First-principles data

Calculations on Ag2 Mg1 Zn6 (space group Immm) with DFT (r2SCAN) yield a unscreened plasma energy of free electrons of 7.66 eV, a least unscreened plasma energy over polarisations of 7.51 eV, a lowest plasmon of 11.36 eV, a plasmonic quality −ε1/ε2 at 633 nm of 0.77, a sunlight absorbed by an opaque piece of 21 % and a daylight through a 10 nm film of 17 %.
Calculations on Cu1 Rh4 Zn3 (space group I4/mmm) with DFT (r2SCAN) yield a unscreened plasma energy of free electrons of 5.51 eV, a least unscreened plasma energy over polarisations of 5.18 eV, a lowest plasmon of 19.10 eV, a plasmonic quality −ε1/ε2 at 633 nm of 0.22, a sunlight absorbed by an opaque piece of 33 % and a daylight through a 10 nm film of 30 %.